Formula  Symmetry  System  Functional  Remark  Result
FrTl₂F₇  Cmmm  V(F)⁰ center (5-fold site), 30-atom cell, from the pure elements  PET-MAD-S 1.6 (machine-learned potential)  -  formation enthalpy 3.1 eV
Ca2VO3  Immm  -  GGA-PBEsol  -  calculated maximum gap around the Fermi energy 1.123 eV; calculated E_gap (HOMO-LUMO) 1.123 eV
V₅Ru₂(100) surface  C2/m  9.3 Å film  rVV10  doubtful: it includes the strain energy of another functional's geometry  surface energy γ 3.3 J/m²
PdBiSe(001) surface  P2₁3  6.4 Å film  PET-OMat-S (machine-learned potential)  -  surface energy γ 0.3 J/m²
Th₂Ge(101) surface  I4/mcm  11.6 Å film  HSE06  -  WF 3.0 eV
La5GaSe4  I4/m  -  GGA-PBEsol  -  DOS within ~0.4 eV of EF 0.502 states/eV per atom
La2FeNiGe4  Amm2  neutral Ni-on-Fe antisite, 32-atom cell, from the pure elements  r2SCAN+rVV10  -  formation enthalpy -1.3 eV
ScInZnSe₃(100) surface  P2₁/m  14.6 Å film  r²SCAN  -  avg. NN distance rNN 2.606 Å; geometric slab thickness excluding atomic radii 13.76 Å; separation of the closest pair of atoms 2.373 Å
In₂Sn  C2/m  -  GGA-PBEsol  -  unit cell dimension a 10.36 Å; unit cell dimension b 4.619 Å; c-axis lattice parameter 6.765 Å; crystal density 7.431 g cm⁻³; avg. NN distance rNN 3.259 Å; lattice angle β of the conventional cell 105.8 °
AuAlTe₂  I4̄2d  -  PBE0  -  volume per atom 30 Å3/atom
RbSr₂BiO₅(100) surface  Immm  8.5 Å film  GGA-PBEsol  -  surface energy γ 0.6 J/m²
SrAg₂GeS₄(001) surface  I222  7.6 Å film  r²SCAN  -  VBM depth below vacuum 5.6 eV